At the DFT-r2SCAN level, YAuSnS3 [Cmcm] (+1.5% biaxial strain in the (001) plane, other dimensions held) shows a directionally averaged hole effective mass (harmonic mean) of 0.379 m₀, a strain energy Es of 3.021 meV atom⁻¹ and a ⟨σ∥⟩ (tension positive) of 1.351 GPa.
At the r²SCAN+D3(BJ) level, C2H7NS [Cc, monoclinic] (at p = 1.5 GPa) shows a directionally averaged hole effective mass (harmonic mean) of 1.152 m₀.
According to PBEsol+D3(BJ), C4H8N2S2 [C2/c, monoclinic] has a directionally averaged hole effective mass (harmonic mean) of 3.000 m₀.
According to GLLB-SC, ZnTe (zinc telluride) [P6422, hexagonal] (at p = 6 GPa) has a directionally averaged hole effective mass (harmonic mean) of 0.279 m₀. Experimentally, ZnTe (zincblende, F-43m) at ambient pressure has a hole mass of 0.65 m_e (300 K).